Computed values

We ran r²SCAN on V<sub>6</sub>CrGa (Pm-3, cubic) and found that its magnetization is 0.015 T and its spin polarization at E<sub>F</sub> is -19 %.
When LiAg4Cl7 (Cm) is calculated with r²SCAN, the magnetization is 0.045 T and the spin polarization at E<sub>F</sub> is -64 %.
We ran r²SCAN on SrCuHg2F8 (P-1) and found that its magnetization is 0.068 T.
When CaMn<sub>3</sub>(P<sub>2</sub>O<sub>7</sub>)<sub>2</sub> (P2<sub>1</sub>/c, monoclinic) is calculated with r2SCAN+U, the magnetization is 0.22 T.
When Ti2Co3Ge (P63/mmc) is calculated with r²SCAN, the magnetization is 0.085 T and the spin polarization at E<sub>F</sub> is -26 %.
We ran r²SCAN on Sr3Ce2PaN6 (C2/m) and found that its magnetization is 0.056 T and its spin polarization at E<sub>F</sub> is 99 %.
When Sr2HfRuO6 (Fm-3m) is calculated with r²SCAN, the magnetization is 0.18 T and the spin polarization at E<sub>F</sub> is -100 %.
We ran r2SCAN+U on BaMn<sub>2</sub>O(PO<sub>4</sub>)<sub>2</sub> (C2, monoclinic) and found that its magnetization is 0.50 T.